Simulation summary

AM05 predicts that the neutral point defect v_{Ge} in ordered Sn0.5Ge0.5O2 [Cmmm] (24 atoms per supercell) has a net spin magnetisation per cell of 3.948 μB and a max. atomic spin moment m_s of 0.570 μB.

PBEsol predicts that the neutral point defect v_{Si} in hexagonal CrSi2 (27 atoms per supercell) (remark: doubtful: the moment doesn't fit the electron count, so bands are partly filled on this k-mesh) has a net spin magnetisation per cell of 2.378 μB and a max. atomic spin moment m_s of 0.521 μB.

r²SCAN+rVV10 gives Bi substituting for Ge in Ge3Si3N8 [P-6] (1 in 6) (remark: doubtful) a net spin magnetisation per cell of 1 μB.

PBE+D3(BJ) predicts that As substituting for Se (site 2 of 3) in BiSb3Se3Te3 [Cm] (1 in 9) (remark: doubtful) has a net spin magnetisation per cell of 0.449 μB and a max. atomic spin moment m_s of 0.040 μB.

PBEsol predicts that the point defect Si_{Al} in LaYAl2O6 [R32] (substitution level 1/8) (remark: doubtful) has a net spin magnetisation per cell of 0.394 μB and a max. atomic spin moment m_s of 0.040 μB.

PBE predicts that the point defect Fe_{Sn} in CaSnSiO5 [C2/c] (substitution level 1/4) has a net spin magnetisation per cell of 4 μB and a max. atomic spin moment m_s of 3.132 μB.

r2SCAN predicts that the point defect Mn_{Al} in AlTlS2 [P63/mmc] (substitution level 1/8) has a net spin magnetisation per cell of 3.996 μB and a max. atomic spin moment m_s of 3.876 μB.

PBE+D3(BJ) predicts that the point defect Li_{Zn} in Zn2GaAl3O8 [R-3m] (substitution level 1/4) (remark: doubtful) has a net spin magnetisation per cell of 0.000 μB and a max. atomic spin moment m_s of 0.000 μB.

r2SCAN predicts that the neutral point defect v_{As} (next to 3 Al and 1 In) in InGaAlAs3 [P3m1] (24 atoms per supercell) (remark: doubtful: the moment doesn't fit the electron count, so bands are partly filled on this k-mesh) has a net spin magnetisation per cell of 0.776 μB and a max. atomic spin moment m_s of 0.049 μB.

LDA gives Pd substituting for Cr in MnCr2O4 [I41md] (1 in 8) a net spin magnetisation per cell of 1.997 μB and a max. atomic spin moment m_s of 3.964 μB.

rev-vdW-DF2 predicts that the neutral point defect B_{i} in 2H-CrSe2 (+1% biaxial strain in the (0001) plane, 24-atom supercell) has a net spin magnetisation per cell of 1 μB and a max. atomic spin moment m_s of 0.598 μB.

WC predicts that the point defect C_{N} in Hf3N2O3 [Cmcm] (C doping level: 12.5%) (remark: doubtful) has a net spin magnetisation per cell of 1 μB and a max. atomic spin moment m_s of 0.552 μB.